Simulation summary

compound, symmetry, theory, remark, highest Γ-point phonon frequency [cm⁻¹]
CuGa3Y2, Cm, PBEsol, without LO-TO splitting, 225